Formula & Symmetry & Method & Atomic volume [Å³/atom] \\
\hline
Nb2 Pt1 Zr3 & Cmmm & SevenNet-l3i5 (machine-learned potential) & 20.0 \\